First-principles data

According to optB88-vdW//rev-vdW-DF2, the bond scission of adsorbed HN(CH3)2 that gives N(CH3)2* and H* on platinum (111) (remark: the same calculation in rev-vdW-DF2 missed its lab check) has a forward activation barrier from the adsorbed reactant of 1.24 eV and a transition-state energy relative to the gas-phase reactant of -0.29 eV.
According to RPBE//rev-vdW-DF2, the decomposition of adsorbed Ir(Me-amd)(CO)2 into Ir(CH3NC(CH3)NCH2)(CO)2* plus H* on iridium ((111) facet) preloaded with 5.6 NH per square nanometre (1.61 nm² cell, Me-amd: N,N'-dimethylacetamidinate) (remark: the layer has a lower arrangement that the search missed; the layer rearranges into a higher form than its reference, and a lower one may exist; the search may have missed a lower arrangement of the layer; the reactant is unbound in this method, so this means little) has a forward activation barrier from the adsorbed reactant of 1.04 eV.
According to optB88-vdW//rev-vdW-DF2, dissociation of adsorbed Ru(dmbd)(CO)3 into adsorbed Ru(CH3C(CH2)C(CH2)CH2)(CO)3 and adsorbed H on Ru(10-15) carrying 5.9 preadsorbed CO per nm² (1.69 nm² cell, dmbd: 2,3-dimethylbutadiene) (remark: the same calculation in rev-vdW-DF2 missed its lab check on clean surfaces' barriers) has a forward activation barrier from the adsorbed reactant of 0.39 eV.
According to optB88-vdW//rev-vdW-DF2, the reaction OH* → H* + O* on Ni-terminated δ-Ni2Si(100) (axes b < a < c) precovered with 13.4 Si per nm² (1.05 nm² cell) (remark: the same calculation in rev-vdW-DF2 missed its lab check on clean surfaces' barriers; the surface itself rearranges; the barrier may be too high, as the path starts above the reactants' lowest state) has a forward activation barrier from the adsorbed reactant of 0.97 eV and a transition-state energy relative to the separately adsorbed products of 1.79 eV.
At the RPBE//rev-vdW-DF2 level, the reaction MoH2Cp2* → MoH2(cyclo[CCHCHCHCH])(Cp)* + H* on Mo/Si-terminated tetragonal MoSi2(110) shows a forward activation barrier from the adsorbed reactant of 0.61 eV and a transition-state energy relative to the gas-phase reactant of -0.18 eV.
According to RPBE//rev-vdW-DF2, the reaction Rh(C2H4)2(acac)* → Rh(CH3C(O)CHC(CH2)O)(C2H4)2* + H* on Rh(111) precovered with 1.3 acac per nm² (1.57 nm² cell, acac: acetylacetonate) (remark: the reactant is unbound in this method, so this means little) has a forward activation barrier from the adsorbed reactant of 0.63 eV.
According to RPBE//rev-vdW-DF2, scission of surface-bound Hf(CH2)(CH3) into surface-bound Hf(CH3) and CH2 on the Hf/N termination of HfN(100) has a forward activation barrier from the adsorbed reactant of 1.64 eV.
At the RPBE//rev-vdW-DF2 level, the reaction CH4* → CH3* + H* on Al-terminated Al3Ti(110) precovered with 8.6 CH3 per nm² (in-plane cell area 1.4 nm²) (remark: the surface itself rearranges; the layer rearranges into a lower form than its reference; an adsorbed state may be short-lived; the layer has a lower arrangement that the search missed; counts from the reactant's rearranged layer; the top may be too high, as its layer is in a higher form than the reactant's; the layer is metastable) shows a forward activation barrier from the adsorbed reactant of 3.56 eV.
According to optB88-vdW//rev-vdW-DF2, SiH2Cl2(ads) → SiHCl2(ads) + H(ads) on Mo3Si(110) (Si termination, Cl precoverage 8.9 nm⁻²) (in-plane cell area 1.35 nm²) (remark: the same calculation in rev-vdW-DF2 missed its lab check on clean surfaces' barriers; it may split as it lands; the barrier may be too low, as DFT didn't follow the whole path) has a forward activation barrier from the adsorbed reactant of 2.04 eV.
At the optB88-vdW//rev-vdW-DF2 level, the surface step Al(CH3)3(ads) → Al(CH3)2(ads) + CH3(ads) on Al/Rh-terminated RhAl(110) with a preadsorbed CH3 coverage of 7.9 nm⁻² (in-plane cell area 1.01 nm²) (remark: the same calculation in rev-vdW-DF2 missed its lab check on clean surfaces' barriers; an adsorbed state may be short-lived; the barrier may be too high, as the path starts above the reactants' lowest state) shows a forward activation barrier from the adsorbed reactant of 1.84 eV.
At the RPBE//rev-vdW-DF2 level, the reaction CH3OH* → CH3* + OH* on Mo(321) precovered with 1.8 acac per nm² (1.67 nm² cell, acac: acetylacetonate) (remark: the layer has a lower arrangement that the search missed; the program warned about an electronic state) shows a forward activation barrier from the adsorbed reactant of 0.83 eV and a transition-state energy relative to the separately adsorbed products of 2.87 eV.
According to r2SCAN+rVV10//rev-vdW-DF2, AlH(CH3)* → Al(CH3)* + H* on Al/Cu-terminated η2-CuAl(001) (axes b < c < a) (remark: the same calculation in rev-vdW-DF2 missed its lab check) has a forward activation barrier from the adsorbed reactant of 0.92 eV.